DFT results

1. In-Ga-Zn oxide (amorphous, 10:1:1 metal atomic ratio), In atom (bonded to 5 O; to 6 O without the defect; 2.31 Å from the defect) at an O vacancy (charge 0; the missing O was bonded to 2 In and 1 Ga; nearest metals Ga at 1.5 Å, In at 1.6 Å, In at 2.3 Å, In at 3.2 Å and In at 3.5 Å): HSE06 on r2SCAN geometries (remark: such values missed their lab check, which had only other elements; a learned potential made the glass) quadrupole coupling C_Q of ¹¹⁵In 243 MHz
2. a-InZnO (In:Zn = 1:1), In atom (neighbours O at 2.09, 2.14, 2.17, 2.23 and 2.46 Å; H at 1.83 Å; nearest metal Zn at 2.80 Å; 1.83 Å from the defect) at an O vacancy holding two H (charge 0; as two H on metals; the missing O was bonded to 3 In and 1 Zn; nearest metals Zn at 1.9 Å, In at 2.1 Å, In at 2.2 Å, In at 2.8 Å and In at 3.0 Å): LAK on r2SCAN geometries (remark: such values missed their lab check, which had only other elements; a learned potential made the glass; the sign means little, as η is near 1) quadrupole coupling C_Q of ¹¹⁵In 217 MHz, field-gradient asymmetry η 0.99
3. In-Ga-Zn oxide (amorphous, 5:1:6 metal atomic ratio), In atom (bonded to 6 O; to 5 O without the defect; 3.72 Å from the defect) at an O vacancy (charge +2; the missing O was bonded to 3 In and 1 Ga; nearest metals In at 2.4 Å, In at 2.5 Å, Ga at 2.6 Å, In at 2.8 Å and Zn at 3.4 Å): r2SCAN (remark: such values missed their lab check, which had only other elements; a learned potential made the glass) quadrupole coupling C_Q of ¹¹⁵In 259 MHz, field-gradient asymmetry η 0.43
4. In-Ga-Zn oxide (amorphous, 3:2:1 metal atomic ratio), In atom (bonded to 5 O; 2.65 Å from the defect) at interstitial H (charge -1; as a hydroxyl; nearest metals Ga at 2.3 Å, In at 2.5 Å, Ga at 2.5 Å, In at 2.6 Å and In at 2.9 Å): r2SCAN (remark: such values missed their lab check, which had only other elements; a learned potential made the glass; metals trap two of the electrons, and in HSE06 such forms are almost never as stable as charge +1; includes a lasting rearrangement of the glass) quadrupole coupling C_Q of ¹¹⁵In 162 MHz, field-gradient asymmetry η 0.72
5. a-InZnO (In:Zn = 1:3), In atom (bonded to 5 O at 2.09 to 2.28 Å), quenched structure 6, no defects: r2SCAN with semicore states (remark: such values missed their lab check, which had only other elements; a learned potential made the glass) quadrupole coupling C_Q of ¹¹⁵In -159 MHz
6. a-InGaO (In:Ga = 2:1), In atom (bonded to 6 O; 3.01 Å from the defect) at an O vacancy with one H 4.3 Å away (charge -1; as H on metal; the missing O was bonded to 2 In and 1 Ga; the metals nearest to the vacant site are In at 1.8 Å, In at 2.0 Å, In at 2.2 Å, In at 2.3 Å and In at 3.8 Å): HSE06 on r2SCAN geometries (remark: such values missed their lab check, which had only other elements; a learned potential made the glass; it may ionize in a larger cell; metals trap two of the electrons, and in HSE06 such forms are almost never as stable as charge +1) quadrupole coupling C_Q of ¹¹⁵In -251 MHz
7. amorphous In-Zn oxide (In:Zn = 5:1), In atom (bonded to 5 O; 3.49 Å from the defect) at an O vacancy (charge 0; the missing O was bonded to 3 In; nearest metals In at 2.3 Å, In at 2.3 Å, In at 2.4 Å, In at 2.8 Å and In at 3.2 Å): r2SCAN (remark: such values missed their lab check, which had only other elements; a learned potential made the glass; the sign means little, as η is near 1) quadrupole coupling C_Q of ¹¹⁵In 156 MHz, field-gradient asymmetry η 0.95
8. amorphous In-Zn oxide (In:Zn = 2:1), In atom (bonded to 5 O; to 6 O without the defect; 2.69 Å from the defect) at an O vacancy (charge +2; the missing O was bonded to 3 In; nearest metals In at 2.3 Å, In at 2.7 Å, In at 2.8 Å, Zn at 2.9 Å and Zn at 3.0 Å): LAK on r2SCAN geometries (remark: such values missed their lab check, which had only other elements; a learned potential made the glass; includes a lasting rearrangement of the glass) quadrupole coupling C_Q of ¹¹⁵In 269 MHz
9. a-InGaO (In:Ga = 3:1), In atom (bonded to 5 O; 2.98 Å from the defect) at an O vacancy with one H 3.6 Å away (charge -1; as H on metal; the missing O was bonded to 3 In and 1 Ga; the metals nearest to the vacant site are Ga at 1.3 Å, In at 1.7 Å, In at 2.6 Å, In at 2.6 Å and In at 3.7 Å): r2SCAN (remark: such values missed their lab check, which had only other elements; a learned potential made the glass; metals trap two of the electrons, and in HSE06 such forms are almost never as stable as charge +1) quadrupole coupling C_Q of ¹¹⁵In 373 MHz, field-gradient asymmetry η 0.41
10. amorphous In-Ga oxide (In:Ga = 1:1), In atom (with a share of the trapped electrons; neighbours O at 2.15, 2.18, 2.20 and 2.47 Å; nearest metal Ga at 2.70 Å; 2.86 Å from the defect) at interstitial H (charge -1; as a hydroxyl; nearest metals Ga at 2.3 Å, Ga at 2.5 Å, In at 2.6 Å, Ga at 2.6 Å and In at 2.9 Å): LAK on r2SCAN geometries (remark: such values missed their lab check, which had only other elements; a learned potential made the glass; metals trap two of the electrons, and in HSE06 such forms are almost never as stable as charge +1; includes a lasting rearrangement of the glass; the sign means little, as η is near 1) quadrupole coupling C_Q of ¹¹⁵In 239 MHz, field-gradient asymmetry η 0.98
11. In-Ga-Zn oxide (amorphous, 2:1:3 metal atomic ratio), In atom (bonded to 6 O; 2.52 Å from the defect) at interstitial H (charge -1; as a hydroxyl; nearest metals Zn at 2.5 Å, In at 2.5 Å, Zn at 2.5 Å, Zn at 2.6 Å and In at 2.7 Å): r2SCAN (remark: such values missed their lab check, which had only other elements; a learned potential made the glass; it may ionize in a larger cell; metals trap two of the electrons, and in HSE06 such forms are almost never as stable as charge +1) quadrupole coupling C_Q of ¹¹⁵In 116 MHz, field-gradient asymmetry η 0.27
12. In-Ga-Zn oxide (amorphous, 3:1:1 metal atomic ratio), In atom (bonded to 5 O; 2.43 Å from the defect) at interstitial H (charge -1; as a hydroxyl; nearest metals In at 2.4 Å, In at 2.7 Å, In at 2.7 Å, In at 3.0 Å and Ga at 3.2 Å): r2SCAN (remark: such values missed their lab check, which had only other elements; a learned potential made the glass; the structure isn't a minimum in HSE06; it may ionize in a larger cell; metals trap two of the electrons, and in HSE06 such forms are almost never as stable as charge +1) quadrupole coupling C_Q of ¹¹⁵In -255 MHz, field-gradient asymmetry η 0.28
13. a-InGaZnO4 model prepared by cooling at 270 K/ps, In atom (bonded to 4 O; to 5 O without the defect; 1.77 Å from the defect) at an O vacancy with one H 3.5 Å away (charge -1; as H on metal; the missing O was bonded to 1 In and 3 Zn; the metals nearest to the vacant site are In at 1.6 Å, In at 1.8 Å, Zn at 2.0 Å, Zn at 3.6 Å and In at 3.9 Å): HSE06 on r2SCAN geometries (remark: such values missed their lab check, which had only other elements; a learned potential made the glass; metals trap two of the electrons, and in HSE06 such forms are almost never as stable as charge +1; includes a lasting rearrangement of the glass) quadrupole coupling C_Q of ¹¹⁵In -233 MHz
14. In-Ga-Zn oxide (amorphous, 4:1:1 metal atomic ratio), In atom (bonded to 5 O; to 6 O without the defect; 2.56 Å from the defect) at an O vacancy (charge +2; the missing O was bonded to 4 In; nearest metals In at 2.0 Å, In at 2.3 Å, In at 2.5 Å, In at 2.6 Å and In at 3.1 Å): r2SCAN (remark: such values missed their lab check, which had only other elements; a learned potential made the glass; includes a lasting rearrangement of the glass) quadrupole coupling C_Q of ¹¹⁵In 273 MHz, field-gradient asymmetry η 0.62
15. a-InGaO (In:Ga = 1:2), In atom (bonded to 7 O at 2.16 to 2.32 Å), quenched structure 6, no defects: LAK on r2SCAN geometries (remark: such values missed their lab check, which had only other elements; a learned potential made the glass) quadrupole coupling C_Q of ¹¹⁵In -69 MHz
16. In-Ga-Zn oxide (amorphous, 3:1:2 metal atomic ratio), In atom (bonded to 5 O; 3.73 Å from the defect) at an O vacancy (charge +2; the missing O was bonded to 2 In and 1 Zn; nearest metals Zn at 2.2 Å, In at 2.6 Å, In at 2.6 Å, Zn at 2.9 Å and In at 3.1 Å): r2SCAN (remark: such values missed their lab check, which had only other elements; a learned potential made the glass) quadrupole coupling C_Q of ¹¹⁵In 101 MHz, field-gradient asymmetry η 0.12
17. In-Ga-Zn oxide (amorphous, 5:1:3 metal atomic ratio), In atom (bonded to 5 O; to 6 O without the defect; 3.12 Å from the defect) at interstitial H (charge -1; as a hydroxyl; nearest metals In at 2.5 Å, In at 2.6 Å, In at 2.6 Å, Ga at 2.7 Å and Zn at 3.0 Å): r2SCAN (remark: such values missed their lab check, which had only other elements; a learned potential made the glass; it may ionize in a larger cell; metals trap two of the electrons, and in HSE06 such forms are almost never as stable as charge +1; the sign means little, as η is near 1) quadrupole coupling C_Q of ¹¹⁵In -196 MHz, field-gradient asymmetry η 0.91
18. amorphous In-Ga-Zn oxide (In:Ga:Zn = 1:2:1), In atom (bonded to 6 O; 3.90 Å from the defect) at an O vacancy (charge 0; the missing O was bonded to 1 In and 2 Ga; nearest metals Ga at 1.5 Å, Ga at 1.6 Å, In at 2.3 Å, Zn at 2.9 Å and Zn at 2.9 Å): r2SCAN (remark: such values missed their lab check, which had only other elements; a learned potential made the glass) quadrupole coupling C_Q of ¹¹⁵In 125 MHz, field-gradient asymmetry η 0.71
19. a-InZnO (In:Zn = 1:5), In atom (bonded to 5 O; 3.11 Å from the defect) at interstitial H (charge +1; as a hydroxyl; nearest metals Zn at 2.4 Å, Zn at 2.5 Å, Zn at 2.5 Å, Zn at 2.6 Å and Zn at 2.6 Å): HSE06 on r2SCAN geometries (remark: such values missed their lab check, which had only other elements; a learned potential made the glass; includes a lasting rearrangement of the glass) quadrupole coupling C_Q of ¹¹⁵In -126 MHz
20. In-Ga-Zn oxide (amorphous, 2:2:1 metal atomic ratio), In atom (bonded to 5 O; 3.20 Å from the defect) at interstitial H (charge +1; as a hydroxyl; nearest metals In at 2.7 Å, Zn at 2.9 Å, In at 3.0 Å, Zn at 3.0 Å and In at 3.0 Å): LAK on r2SCAN geometries (remark: such values missed their lab check, which had only other elements; a learned potential made the glass; includes a lasting rearrangement of the glass) quadrupole coupling C_Q of ¹¹⁵In 177 MHz
21. In-Ga-Zn oxide (amorphous, 2:1:2 metal atomic ratio), In atom (bonded to 6 O; 3.74 Å from the defect) at interstitial H (charge -1; as H on metal; nearest metals Zn at 1.7 Å, Zn at 1.7 Å, In at 3.2 Å, In at 3.2 Å and Zn at 3.5 Å): HSE06 on r2SCAN geometries (remark: such values missed their lab check, which had only other elements; a learned potential made the glass; usually not the lowest form at this charge) quadrupole coupling C_Q of ¹¹⁵In 295 MHz